Computed values

crystal	case	method	remark	stable charge state in the p-type limit (E_F at the top of the 4H-SiC valence band) [e]	equilibrium defect charge with E_F aligned to the bottom of the conduction band of 4H-SiC [e]
C on Si's site with added H near the interface of nitrided SiO2 on 4H-SiC(11-20)	2.3 Å from interface 1, 4H-SiC side	HISS	one site in one model; shallow levels aren't counted; the passivant doesn't stay bonded at the defect	1	-1